Calculated properties

Ba$_2$SeS$_2$ (space group Cmc2$_1$, No. 36) | r2SCAN+D4 | cell volume per atom: 30.2 Å³ per atom
KInSiGeO6 (space group C2) | DFT-LDA | cell volume per atom: 12.5 Å³ per atom